{"compound": "Cu replacing Al at the Σ7 (321) symmetric tilt boundary about [-111] in CsCl-type NiAl", "system": "one segregated atom for every 0.92 nm² of boundary", "method": "DFT (PBEsol)", "remark": "not checked against measurements", "lowest segregation energy, referenced to a substitutional site in bulk NiAl (negative values favour segregation) [eV]": -0.36}